BaY2O4 (Pnma); DFT-HSE06; ΔEf: -3.41 eV per atom